r²SCAN+rVV10 gives KTlGa2Te3 [C2/m] a mass density of 5.37 g cm⁻³, a signed distance to the hull of all other phases (positive above) of 8 meV per atom and a cohesive energy of 3.02 eV/atom.